{"compound": "Zr₂GeC MAX phase", "space_group": "P6₃/mmc", "system": "+1.5% isotropic strain within the (0001) plane", "method": "PET-OMAD-S (machine-learned potential)", "volume [Å³/atom]": 16.5}
{"compound": "Co-Pd-Ni compound CoPd₃Ni", "space_group": "Cm", "method": "GGA-PBEsol", "volume [Å³/atom]": 13.1}
{"compound": "ordered Sc₂Sn₀.₅Si₀.₅S", "space_group": "I4̄m2", "method": "GGA-PBEsol", "volume [Å³/atom]": 19.7}
{"compound": "Bi₂SO₅", "space_group": "Cm", "system": "at a pressure of 5 GPa", "method": "r²SCAN", "volume [Å³/atom]": 13.2}